HSE06 predicts that antimony(III) oxyfluoride (SbOF) (P21/m) has a calculated smallest direct band-gap energy E_g,dir of 4.66 eV.
HSE06 predicts that PdRb2Sb2 (Cmcm) has a calculated smallest direct band-gap energy E_g,dir of 1.67 eV.